Simulation summary

1. intermetallic Pd₃Zn₂Al₂ in No. 166: LDA (remark: doubtful: it includes the strain energy of another functional's geometry) E_f -0.63 eV/atom
2. Cs₂Na₂LiBr₅ (cesium sodium lithium bromide) in No. 12: r2SCAN average electron effective mass 0.37 m₀
3. TiMnCoGe (titanium manganese cobalt germanide) in No. 216, neutral manganese on the germanium site, 32-site supercell: optPBE-vdW (remark: doubtful) total spin moment per cell 3.006 Bohr magnetons, largest atomic spin magnetic moment 2.426 Bohr magnetons
4. intermetallic Co₂Ag₃Al₃(010) surface in No. 8, d_slab = 7.2 Å: PBEsol net spin moment 0.21 Bohr magnetons per atom
5. intermetallic MgY₂Au(110) surface in No. 123, d_slab = 7.8 Å: AM05 (remark: doubtful: it includes the strain energy of another functional's geometry) surface energy σ 1.20 J/m²
6. langasite-type Ba₃Ga₃Si₂NbO₁₄, hydrogen at the oxygen position (site 1 of 3), 7.14% H doping: PBEsol calculated energy of the lowest unoccupied state relative to the highest occupied state 0.000 eV
7. TiVO₄ (titanium vanadium oxide) in No. 51, (100) facet, d_slab = 7.6 Å: PBEsol density of electronic states g(E) within roughly 0.2 eV on either side of the Fermi level 0.347 states/eV per atom, spin polarisation near the Fermi level 72.37 %
8. Sr₄Zn₂SbP₃ in No. 8: AM05 average electron effective mass 0.76 m₀
9. CrNbCN in No. 123, oxygen at the nitrogen position, 1/8 substitution: r2SCAN cell length a 3.111 Å, lattice parameter c 4.265 Å, mean dopant-site bond length (CN = 6) 2.257 Å, volume change per atom 0.372 %
10. intermetallic PdCd in No. 123, neutral vacancy on the palladium sublattice, 32-site supercell: r2SCAN mean outward relaxation of the nearest neighbours around the defect -0.022 Å, displacement d_max of the most displaced host atom 0.053 Å
11. KZnSb (potassium zinc antimonide) in No. 187, (11-20) facet, d_slab = 11.2 Å: HSEsol ionization potential (IP) 3.99 eV
12. Ga₅N₂PAs₂(11-20) surface in No. 160, d_slab = 5.5 Å: HSE06 (remark: doubtful: the cell's symmetry or starting geometry may have kept it from a lower structure) calculated electronic band gap 1.25 eV